{"compound": "TiNb3N4", "space_group": "Pm-3m", "system": "(211) surface, ending in half a plane of Nb2N2 over TiNbN2", "method": "r2SCAN", "tensile surface stress τ averaged over in-plane directions [N/m]": 0.1}
{"compound": "ordered Mg0.75Cd0.25O", "space_group": "Pmn21", "system": "(1 1 0) slab, terminated by CdO over MgO, from the bulk band edges", "method": "r2SCAN", "VBM depth below vacuum [eV]": 6.0}
{"compound": "BaAg2SnSe4", "space_group": "I222", "system": "Vac_Sn center, in the growth limit that most favours this defect", "method": "r²SCAN+rVV10 with HSE06 band edges", "defect formation enthalpy with the Fermi energy at midgap [eV]": 0.52}
{"compound": "fcc metallic rhodium", "system": "(1 1 0) slab, terminated by a half-occupied layer of Rh over Rh", "method": "r2SCAN", "specific surface energy [J m⁻²]": 2.7}
{"compound": "ordered AlSb0.5As0.5", "space_group": "I-42d", "system": "Ni_Al center", "method": "r²SCAN+rVV10 with HSE06 band edges", "number of unpaired spins in charge state +1": 0.00, "number of unpaired spins in charge state 0": 3, "number of unpaired spins in charge state -1": 2, "number of unpaired spins in charge state -2": 1}
{"compound": "MgCdGe2As4", "space_group": "I-4", "system": "(0 0 1) slab, terminated by a half-occupied layer of As over CdGe and, on the other side, terminated by a half-occupied layer of As over MgGe", "method": "r²SCAN+rVV10", "mean specific surface energy [J m⁻²]": 0.87, "isotropic part of the mean tensile surface stress [N/m]": 1.1}
{"compound": "Ca2Hf7O16", "space_group": "R-3", "system": "(01-12) slab, terminated by O over O and Hf, from the bulk band edges", "method": "HSE06", "conduction band minimum below the vacuum level [eV]": 1.1}
{"compound": "ordered Ga0.75Al0.25N", "space_group": "Cm", "system": "Ni_Ga center, Wyck. 2a, frac. coords. 0 0 0", "method": "r²SCAN with HSE06 band edges", "remark": "further charges may be stable", "(0/-1) CTL above the VBM [eV]": 2.25, "(0/-1) CTL below the CBM [eV]": 1.48}
{"compound": "LuPt2Si2", "space_group": "P4/nmm", "system": "(1 0 0) slab, terminated by LuPt2Si2 over LuPt2Si2", "method": "r2SCAN", "out-of-plane displacement of outer lutetium atoms (positive away from the slab centre) [Å]": -0.22, "out-of-plane displacement of outer silicon atoms (positive away from the slab centre) [Å]": 0.14}
{"compound": "BaAs2O6", "space_group": "C2/c", "system": "(0 1 0) slab, terminated by 2 O over As", "method": "r2SCAN", "tensile surface stress τ averaged over in-plane directions [N/m]": 1.6}
{"compound": "Mg3CdTe4", "space_group": "P-43m", "system": "(210) surface, ending in Cd (out of MgCd) over half a plane of Te, half a plane of Mg and 2 Te, from the bulk band edges", "method": "r²SCAN+rVV10", "VBM depth below vacuum [eV]": 5.8}
{"compound": "Cu2ZnGeSe2S2", "space_group": "Pmn21", "system": "Ho on Cu's site", "method": "r²SCAN with HSE06 band edges", "number of unpaired electrons outside 4f shells in charge state +2": 0.00, "number of unpaired electrons outside 4f shells in charge state +1": 1}
{"compound": "AgMg2AlSe4", "space_group": "I-42m", "system": "N_Se center", "method": "HSE06", "remark": "further charges may be stable", "(0/-1) CTL above the VBM [eV]": 0.46, "(0/-1) CTL below the CBM [eV]": 2.45}
{"compound": "CeNiC2", "space_group": "Amm2", "system": "(111) surface, ending in C over C and Ce", "method": "r2SCAN", "workfunction [eV]": 2.9}
{"compound": "Cu3VSeS3", "space_group": "R3m", "system": "(0001) slab, terminated by 3 Cu over SeS3 and, on the other side, terminated by V over SeS3", "method": "r2SCAN", "mean specific surface energy [J m⁻²]": 0.65, "bulk CBM minus lowest unoccupied surface-state energy [eV]": 1.00, "isotropic part of the mean tensile surface stress [N/m]": 0.3}
{"compound": "NdEr3S6", "space_group": "P21/m", "system": "Zr on Er's site, site 2e at 0.68 0.25 0.0, in the growth that favours it most", "method": "r²SCAN with HSE06 band edges", "remark": "further charges may be stable", "defect formation enthalpy with the Fermi energy at midgap [eV]": -0.57}
{"compound": "ZnAs2", "space_group": "P21/c", "system": "Zn migration by the vacancy mechanism, path: the easiest", "method": "HSE06 on a learned potential's paths", "migration barrier Em [eV]": 1.02}
{"compound": "Tl3Cu3Ta2S8", "space_group": "C2", "system": "Ta_Cu center, 4c site (0.13, 0.25, 0.68)", "method": "r²SCAN+rVV10 with HSE06 band edges", "(+3/+2) CTL above the VBM [eV]": 0.01, "(+3/+2) CTL below the CBM [eV]": 2.61, "(+2/+1) CTL above the VBM [eV]": 0.72, "(+2/+1) CTL below the CBM [eV]": 1.90, "(+1/0) CTL above the VBM [eV]": 1.44, "(+1/0) CTL below the CBM [eV]": 1.18}
{"compound": "SrZn2As2", "space_group": "P-3m1", "system": "(0001) slab, terminated by Zn over As", "method": "r2SCAN", "tensile surface stress τ averaged over in-plane directions [N/m]": 0.7}
{"compound": "ordered Mg0.75Zn0.25O", "space_group": "Pmmm", "system": "(0 1 0) slab, terminated by MgZnO2 over Mg2O2, from the bulk band edges", "method": "HSE06", "VBM depth below vacuum [eV]": 5.8}
{"compound": "gunningite (ZnSO4·H2O)", "system": "(0 1 1) slab, terminated by O over 2 O, from the bulk band edges", "method": "HSE06", "conduction band minimum below the vacuum level [eV]": 2.4}
{"compound": "Ho2CdGe2", "space_group": "P4/mbm", "system": "(1 0 0) slab, terminated by Ge over Ho", "method": "r2SCAN", "workfunction [eV]": 3.9}
{"compound": "wurtz-stannite Cu2MgSiS4", "system": "(1 1 0) slab, terminated by MgS over CuS", "method": "r2SCAN", "specific surface energy [J m⁻²]": 0.4}
{"compound": "Mn2Au", "space_group": "I4/mmm", "system": "(0 0 1) slab, terminated by a half-occupied layer of Au over Mn", "method": "r2SCAN", "out-of-plane displacement of outer gold atoms (positive away from the slab centre) [Å]": -0.19}